bulk cubic P-43m HfO2 by r2SCAN on r2SCAN+rVV10 geometries (remark: not checked against measurements) → energy relative to the bulk monoclinic (P21/c) phase 176.4 meV per cation